## adsorbate-free Ru(0001) against model SiOCH (methylated a-SiO2, 2.8 Si-bound CH3 and 1.4 OH per square nanometre), initial uptake of (ethylcyclopentadienyl)(pyrrolyl)ruthenium after the inhibitor aniline (100 Pa; a full layer wherever it stays), precursor partial pressure 10 Pa
transition-state theory on optB88-vdW//r²SCAN+rVV10 (no better than guessing on published processes) results
remark: r2SCAN+rVV10 missed its lab check on sticking probabilities; first steps on ideal surfaces, not a film's selectivity; one patch of a glass that a learned potential made; the slab may have a lower form; this approach missed its lab check on selectivity; uptake on Ru(0001) may be too high; uptake on SiOCH is rough
log10 of the Ru(0001)/SiOCH uptake rate ratio at 150 °C: 10.0
log10 of the Ru(0001)/SiOCH uptake rate ratio at 250 °C: 8.2
log10 of the Ru(0001)/SiOCH uptake rate ratio at 350 °C: 7.0